Computed values

At the r2SCAN+rVV10 with HSE06 band edges level, a film of LiBr(100) on CdGeAs2(100) shows a ΔEv (LiBr relative to CdGeAs2) of -2.67 eV and a ΔEc (LiBr relative to CdGeAs2) of 3.01 eV.

According to r2SCAN+rVV10, CsGeI3(11-20) covered by Au(110), fit 2 (remark: this method failed a lab check: work of separation) has an ideal work of separation of 0.569 J/m^2.

According to r2SCAN+rVV10, hexagonal GaN(10-10) covered by WSi2(001) (remark: this method failed a lab check: work of separation) has an ideal work of separation of 2.92 J/m^2.

According to r2SCAN+rVV10 with HSE06 band edges, Fm-3m BaF2(111) on I4/mmm Bi2O2Se(101), fit 2 has a ΔEv (BaF2 relative to Bi2O2Se) of -4.37 eV and a ΔEc (BaF2 relative to Bi2O2Se) of 3.51 eV.